Calculated properties

Ta2MoGa2 (P4/mbm) by PET-OMAD-S (machine-learned potential) -> bulk modulus 196 GPa
LaPd (Pnma), Au substituting for Pd, 1 in 16 by r2SCAN+SOC -> density of states within about 0.4 eV of the Fermi level 0.720 states/eV per atom
In5Ga2As7 (R3m), neutral In vacancy (site 2 of 5), 42-atom cell, from the pure elements by LDA (remark: doubtful: it includes the strain energy of another functional's geometry) -> formation energy 3.42 eV
CoGa2 (P4/mmm) by BEEF-vdW -> density of states within about 0.4 eV of the Fermi level 0.552 states/eV per atom
HgZn2S2Se (P3m1), substitutional aluminum on the mercury site, 1 in 4 by SCAN+rVV10 -> calculated widest gap near the Fermi level 1.145 eV, calculated gap between filled and empty levels 0.000 eV
K2AlGaSe4 (C2) by AM05 -> volume 30.9 Å³/atom
Ba3Zn4Ge2 (C2/m), (110) surface, 4.1 Å film by PBEsol -> calculated band gap 0.00 eV
Mg2CdZn5O8 (P3m1), neutral zinc monovacancy (site 1 of 5), 64-atom cell, from the pure elements by PBEsol (remark: doubtful) -> formation energy 5.76 eV
WCr (001) (P4/nmm), 18.0 Å film by LDA (remark: doubtful: it includes the strain energy of another functional's geometry) -> surface energy 4.20 J/m2
KNa2P (Fm-3m), (110) surface, 12.7 Å film by HSE06 -> calculated band gap 0.93 eV
Ni7PdCu4Sn4 (Pmmm) by HSEsol+SOC -> volume 12.9 Å³/atom
RuAl12 (Im-3), (001) surface, 7.5 Å film by r²SCAN -> density of states within about 0.2 eV of the Fermi level 0.376 states/eV per atom
Sc4Ru7Ge6 (Im-3m), Bi substituting for Ge, 1 in 12 by r2SCAN+SOC -> density of states within about 0.4 eV of the Fermi level 0.703 states/eV per atom
BaCuSF (100) (P4/nmm), 12.1 Å film by r2SCAN+D4+SOC (remark: doubtful: it includes the strain energy of another functional's geometry) -> surface energy 0.60 J/m2
Nb4SeS7 (P3m1) by HSE06+D3(BJ) -> formation energy -1.18 eV/atom
VOF2 (Imm2), two-dimensional crystal, 3 layers by rev-vdW-DF2 -> electron affinity 6.19 eV